Computed values

crystal, symmetry, system, method, vacuum work function [eV]
SmMo6S8, "R-3, #148", (01-12)-oriented surface, r²SCAN, 5.13
CaPtGe, "Pnma, #62", (210)-oriented surface, r²SCAN, 3.42
HfZr4N4, I4/m, (310) surface, r²SCAN, 2.66
Mg3Ni2Al9, Immm, "(011) surface, no spin", r2SCAN+rVV10, 3.87
WC-type OsB, -, (11-20)-oriented surface, r²SCAN, 4.84
Ba4InI3, "P2/c, #13", (010)-oriented surface, r2SCAN+rVV10, 2.03
Ti2NbGa, Cmcm, (010) surface, r²SCAN, 4.54
PbZr2O2, "I4/mmm, #139", (102)-oriented surface, r²SCAN, 3.55
Cu15CdGa4, "P4/mmm, #123", (113)-oriented surface, r²SCAN, 4.60
ScZr2Sb, P42/mmc, (211) surface, r²SCAN, 3.34
LiPdCd3, Cmcm, (010) surface, r²SCAN, 3.69
ZrVW, Imma, (110) surface, r²SCAN, 3.83
PbTiS2, R-3m, (01-12) surface, r²SCAN, 4.58
YSc5Pd6, P4/mmm, (110) surface, r²SCAN, 3.48
LaAgSb2, "P4/nmm, #129", (102)-oriented surface, r2SCAN+rVV10, 3.87
Cr3Si-type Mo3Si, -, (211)-oriented surface, r2SCAN+rVV10, 4.33